Calculated properties

DFT (r2SCAN) gives Cs2Na3LiAs2 in Pm, #6 (remark: doubtful) a hole mass (harmonic mean over directions) of 1.018 m_e.
rVV10 predicts that Te4SbAs3I4 in Cm, #8 has a hole mass (harmonic mean over directions) of 0.497 m_e, a shear modulus (Hill average) of 10.43 GPa, a Young's modulus (Hill average) of 27.13 GPa, a highest zone-centre vibration of the computed cell of 188.9 cm⁻¹, an energy of mixing from TeAsI and TeSbI in the P21/m structure of 3.418 meV/atom and a Poisson's ratio (Hill average) of 0.301.
r²SCAN+D3(BJ) predicts that SnSi2P3 in P1, #1 has a hole mass (harmonic mean over directions) of 0.367 m_e, a highest zone-centre vibration of the computed cell of 519.2 cm⁻¹ and an energy of mixing from SiP and SnP in the R3m structure of 22.12 meV/atom.
DFT-PBEsol gives Mg3CdTeS3 in R3m, #160 a hole mass (harmonic mean over directions) of 0.555 m_e, a shear modulus (Hill average) of 15.86 GPa, a Young's modulus (Hill average) of 43.15 GPa, a highest zone-centre vibration of the computed cell of 319.4 cm⁻¹, an energy of mixing from Mg3CdTe4 and Mg3CdS4 in the P-43m structure of 37.40 meV/atom and a Poisson's ratio (Hill average) of 0.360.
DFT-PBEsol predicts that ScGa2AlN4 in I-4, #82 has a hole mass (harmonic mean over directions) of 2.632 m_e, a shear modulus (Hill average) of 73.99 GPa, a Young's modulus (Hill average) of 194.9 GPa, an elastic constant C11 of 235.7 GPa and an elastic constant C12 of 145.5 GPa.
r²SCAN+D3(BJ) predicts that CsAgO2 in C2/c has a hole mass (harmonic mean over directions) of 2.685 m_e.
GFN1-xTB (tight binding) gives B3N2As in R32 (remark: doubtful: it relaxed to a cell whose proportions differ from the given one's by over 8%) a hole mass (harmonic mean over directions) of 2.570 m_e, a shear modulus (Hill average) of 40.52 GPa, a Young's modulus (Hill average) of 102.9 GPa, an elastic constant C11 of 349.0 GPa and an elastic constant C12 of 69.90 GPa.
DFT (r2SCAN) predicts that Cu2CdSiSTe2Se in Cm, #8 (remark: doubtful) has a hole mass (harmonic mean over directions) of 0.331 m_e.
TPSS predicts that B2NP in R3m (remark: doubtful: the gap is so narrow that the bands may be inverted) has a hole mass (harmonic mean over directions) of 0.300 m_e.
LDA+U predicts that ZnAlInTiO6 in R3, #146 has a hole mass (harmonic mean over directions) of 2.181 m_e, a shear modulus (Hill average) of 72.92 GPa, a Young's modulus (Hill average) of 195.5 GPa, an elastic constant C11 of 339.0 GPa, an elastic constant C12 of 182.2 GPa and an elastic constant C13 of 125.5 GPa.
mTASK gives BaAgBiS3 in P2_1/m, #11 (remark: doubtful) a hole mass (harmonic mean over directions) of 1.693 m_e.
hybrid DFT (HSE06) predicts that Cu2CdSnSSe3 in Cm, #8 has a hole mass (harmonic mean over directions) of 0.250 m_e.
DFT (r2SCAN) predicts that ZnCd2Te3 in Cmc2_1, #36 has a hole mass (harmonic mean over directions) of 0.259 m_e, a highest zone-centre vibration of the computed cell of 171.4 cm⁻¹ and an energy of mixing from ZnTe and CdTe in the P63mc structure of 2.613 meV/atom.
TASK predicts that KLi2As in R-3m, #166 has a hole mass (harmonic mean over directions) of 0.513 m_e.
HLE16 gives Bi2OTe2 in C2/m (remark: doubtful) a hole mass (harmonic mean over directions) of 0.760 m_e.
SCAN+rVV10 predicts that Cs3RbK2Au3Cl3 in Cm, #8 (remark: doubtful) has a hole mass (harmonic mean over directions) of 3.977 m_e.